compound & symmetry & case & method & remark & result \\
\hline
MoO$_{2}$Br$_{2}$* + Si* → MoO$_{2}$Br* + SiBr* on Mo(110) & - & - & harmonic transition-state theory on RPBE//rev-vdW-DF2 & a lower path, on which other bonds change too, may exist & log10 of the forward reaction rate per site in s⁻¹ at unit coverages and 200 °C 3.2; log10 of the forward reaction rate per site in s⁻¹ at unit coverages and 300 °C 4.8; log10 of the forward reaction rate per site in s⁻¹ at unit coverages and 400 °C 6.0; base-10 logarithm of the per-site reverse rate constant in s⁻¹ at 300 °C and unit coverages 7.5 \\
zinc telluride (ZnTe) & No. 216 & Cd incorporated on the Zn sublattice (Cd$_\text{Zn}$), charge state q = 0 & r²SCAN & a lower structure may have been missed; this charge state may not be the stable one & Cd displacement from the ideal lattice site 0.01 angstrom \\
unmodified WO$_{3}$(001) in the monoclinic phase & - & ordered monolayer of the phosphonic acid C8H19O3P (R-PO(OH)2 → RPO3H* + H*, R = octyl, H* on a surface anion), Γ = 3.69 molecules nm⁻², 2/cell & rev-vdW-DF2 & protons moved, so the layer isn't quite the equation's product & number of gauche defects in the tails 0 per cell; average number of bonds anchoring the adsorbate to the surface 1 per molecule; average O(molecule)–W(surface) bond distance 2.17 angstrom \\
beta-Si3N4 & P63/m & vacancy of Si, charge 0, spin 1, about Cs symmetry, nucleus: Si with 4 N at 1.70 to 1.74 Å, 1.7 Å from the atom with the most spin, mean of 2 alike & DD-PBE0 on HSE06 geometries & the isotropic part lacks core polarization & ²⁹Si isotropic hf coupling (A$_{xx}$ + A$_{yy}$ + A$_{zz}$)/3 16.0 MHz; ²⁹Si anisotropic hyperfine parameter b (with A∥ = a + 2b) -0.44 MHz \\
rutile TiO2 with 2 Al for Ti and 1 O vacancy in 8 formula units & - & lowest arrangement found, (110) film at +1% biaxial strain, space group Cm & LDA & not checked against measurements & energy of the strained cell relative to the stress-free cell 9.9 meV per formula unit; mean in-plane stress σ$_{∥}$ (tension positive) 5.1 GPa \\
tantalum disilicide (TaSi$_{2}$) & No. 180 & site-exchange disorder, long-range atomic order 0.76, ordered limit 1, random limit 0 & PBEsol & - & shortest Ta–Ta distance 2.66 angstrom; shortest Ta–Si distance 2.50 angstrom; shortest Si–Si distance 2.36 angstrom \\
non-crystalline In–Ga–Zn oxide with [In]:[Ga]:[Zn] = 5:1:3 & - & Zn atom (bonded to 4 O; to 5 O without the defect; 2.24 Å from the defect) at an O vacancy (charge 0; the missing O was bonded to 2 In and 1 Zn; nearest metals In at 1.4 Å, In at 2.1 Å, Zn at 2.2 Å, In at 3.2 Å and Zn at 3.3 Å) & LAK on r²SCAN geometries & such values missed their lab check; a learned potential made the glass & C_Q (e²qQ/h) of ⁶⁷Zn -26.0 MHz \\
initially bare Cu(111), then modified (added Cl: 1.5 per nm²) & - & recoil ejection of Cl from the surface, kick along the outward normal to the Cl atom, which has 3 Cl-Cu bonds to the surface and is outermost, 0.66 nm² cell at 0 K, one trajectory after a recoil of 3.672 eV & r²SCAN molecular dynamics & - & local magnetic moment in the atomic spheres of the Cl at 13.45 fs 0.00 μB; local magnetic moment in the atomic spheres of the Cl at 25.25 fs 0.00 μB; local magnetic moment in the atomic spheres of the Cl at 42.32 fs 0.00 μB; local magnetic moment in the atomic spheres of the Cl at 64.02 fs 0.00 μB; local magnetic moment in the atomic spheres of the Cl at 85.92 fs 0.00 μB \\